DFT results

r2SCAN gives Zn₃BeTe₄ [#215] a rigidity modulus of 28 GPa and a Young's modulus E of 72 GPa.
r2SCAN predicts that Mn₂Ga₃ [#213] has a K0 of 66 GPa.
r²SCAN+U gives Li₅Fe₃As₂O₁₀ [#1] a magnetic moment per atom of 0.00 Bohr magnetons per atom.
r2SCAN gives SrCa₂Ir [#62] a magnetic moment per atom of 0.00 Bohr magnetons per atom.
r2SCAN gives Mn3Co4Ga [I4/mmm] a rigidity modulus of 116 GPa and a Young's modulus E of 290 GPa.
Boltzmann equation in r²SCAN+U, with Ca's mass set to 300 predicts that CaV₄O₉ [#85] (temperature: 300, grain: 50, mass of: Ca, mass: 300.0) (remark: without scattering by spins) has an orientation-averaged phonon thermal conductivity at 300 K from the Boltzmann transport equation using r²SCAN+U and a modified mass for one element of 5.28 W/m-K, a maximum directional κ_lat at T = 300 K from the phonon BTE with r²SCAN+U force constants and an artificial mass for one element of 6.26 W/m-K, a smallest principal value of the lattice thermal conductivity tensor at 300 K from the Boltzmann transport equation with r²SCAN+U and a modified mass for one element of 3.32 W/m-K, a ratio of highest to lowest directional lattice thermal conductivity at 300 K from the Boltzmann transport equation with r2SCAN+U and a modified atomic mass for one element of 1.89, an isotopically pure κ_lat at 300 K (orientational average, phonon BTE, r²SCAN+U, mass substitution on one element) of 5.37 W/m-K and an a-axis phonon thermal conductivity κph at T = 300 K (Boltzmann transport, r2SCAN with Hubbard U, one element's mass artificially changed) of 6.26 W/m-K.
r2SCAN gives the (311) surface of Sc₂O [#227] a vacuum work function of 3.18 eV.
r2SCAN gives Ag2ZnSiS4 [I-42m] a rigidity modulus of 22 GPa and a Young's modulus E of 59 GPa.
r2SCAN predicts that Sr₃WN₃ [#176] has a magnetic moment per atom of 0.00 Bohr magnetons per atom.
r2SCAN predicts that Ba₂PdSn₆ [#38] has a ΔEf of -0.51 eV/atom.
r2SCAN gives Mg₂ZrSn [#129] a ΔEf of -0.11 eV/atom.
r2SCAN predicts that ZrNiCuZn [F-43m] has a calculated Eg of 0.00 eV.